Simulation summary

YBiSbO4Br (space group I4/mmm), +1.5% biaxial strain in the (001) plane by PET-OMat-S (machine-learned potential) → lowest optical-branch frequency at the BZ center (negative for an imaginary mode) 51.59 1/cm
AlPS$_{4}$ (space group I222), +1.6% biaxial strain parallel to (001) by rev-vdW-DF2 → lowest optical-branch frequency at the BZ center (negative for an imaginary mode) 75.85 1/cm
NiRu (space group P4/mmm), at the lattice parameters of NiFe by PBEsol → lowest optical-branch frequency at the BZ center (negative for an imaginary mode) 228.2 1/cm
tetragonal YPO$_{4}$ by LDA → lowest optical-branch frequency at the BZ center (negative for an imaginary mode) 98.84 1/cm